Simulation summary

- amorphous SiO2 with 2.1 OSiMe3 and 2.1 OH per nm², C atom (in C11H20O2; bonded to 2 C and O) of reacted 2,2,6,6-tetramethyl-3,5-heptanedione (enol) (turned into C12H23O2 (with CH3 from the slab, on Si)), coverage 0.69 per nm²: r²SCAN+rVV10 (remark: one small patch, and a learned potential made the glass; the surface is metastable, as it has a lower form; other products may be lower) shortest bond length C-C 1.34 Å, longest bond length C-C 1.51 Å, bond length C-O 1.36 Å, height above the adsorbate-free surface's top heavy atom 2.1 Å
- clean monoclinic ZrO₂(1̄11) slab, C atom (bonded to 2 C and F) of intact adsorbed hexafluorobutadiene, surface coverage 0.75 nm⁻²: r²SCAN+rVV10 (remark: at best metastable, as a reacted form is lower) shortest bond length C-C 1.33 Å, longest bond length C-C 1.43 Å, bond length C-F 1.41 Å, height above the adsorbate-free surface's top heavy atom 1.7 Å
- unpassivated diamond (100) 2×1 with symmetric dimers, surface C atom (bonded to 3 C, and to Cl of the adsorbate; 0.1 Å above the adsorbate-free surface's top heavy atom) beside intact adsorbed MoO2Cl2, surface coverage 0.99 nm⁻²: r²SCAN+rVV10 (remark: partly dissociated, with a bond stretched by over 18%) shortest bond length C-C 1.50 Å, longest bond length C-C 1.65 Å, bond length C-Cl (to the adsorbate) 1.79 Å
- β-Si3N4(0001) with 6.0 NH2 and 6.0 NH per nm², C atom (in a molecule with no bond to the surface; bonded to 4 C) of intact adsorbed dicobalt hexacarbonyl tert-butylacetylene, coverage 0.67 per nm²: r²SCAN+rVV10 shortest bond length C-C 1.50 Å, longest bond length C-C 1.54 Å, height above the adsorbate-free surface's top heavy atom 3.8 Å